## anatase TiO2 [I41/amd, no. 141], substitutional Ni impurity at the Ti site, charge +1, spin 1/2, about Cs symmetry, nucleus: Ni with 6 O at 1.84 to 1.88 Å, part of the defect, 1.84 Å from the atom with the most spin
DD-PBE0 on HSE06 geometries results
remark: transition-metal guests' couplings missed their lab check; a lower, rearranged state exists
⁶¹Ni isotropic hyperfine coupling constant a_iso: 17.0 MHz
⁶¹Ni anisotropic hyperfine interaction constant b (A_∥ = a + 2b): 3.88 MHz

## monoclinic ZrO2 [P21/c], Ni on Zr's site, charge +2, spin 1, about C1 symmetry, nucleus: Ni with 6 O at 1.84 to 2.00 Å, part of the defect, 1.92 Å from the atom with the most spin
r2SCAN on HSE06 geometries results
remark: transition-metal guests' couplings missed their lab check; a lower, rearranged state exists; much of the isotropic part may be the PAW potential's error; the orbital term is left out, and may be large
⁶¹Ni isotropic hyperfine coupling constant a_iso: 9.35 MHz

## alpha-Al2O3, substitutional Ni impurity at the Al site, charge -1, spin 1, about C3 symmetry, nucleus: Ni with 6 O at 1.98 to 2.07 Å, part of the defect and with the most spin
DD-PBE0 on HSE06 geometries results
remark: transition-metal guests' couplings missed their lab check; much of the isotropic part may be the PAW potential's error; the orbital term is left out, and may be large
⁶¹Ni isotropic hyperfine coupling constant a_iso: 76.5 MHz

## hexagonal La2O3, substitutional Ni impurity at the La site, charge -1, spin 1, about C3v symmetry, nucleus: Ni with 4 O at 2.00 to 2.03 Å, part of the defect and with the most spin
r2SCAN on HSE06 geometries results
remark: transition-metal guests' couplings missed their lab check; much of the isotropic part may be the PAW potential's error; the orbital term is left out, and may be large
⁶¹Ni isotropic hyperfine coupling constant a_iso: 37.6 MHz